Calculations on the Se<sub>N</sub> defect in Hf<sub>3</sub>NZn<sub>3</sub> in Fd-3m (1 in 4) with N12 (remark: doubtful: it includes the strain energy of another functional's geometry) yield a substitution energy E<sub>sub</sub> of 3.0 eV.